Simulation summary

We ran PBEsol on r2SCAN geometries on the single Shockley stacking fault (2,4) on (0001) in SiC (P63mc) (6H polytype, Zhdanov numbers counted towards the Si face) and found that its step in an electron's potential energy across the fault (going towards the cation face) is 0.000 eV.